{"formula": "chalcopyrite MgSnAs₂", "xc": "r2SCAN meta-GGA", "density [g/cm³]": 4.40, "energy above competing phases [meV/atom]": -40, "cohesive energy [eV/atom]": 3.09}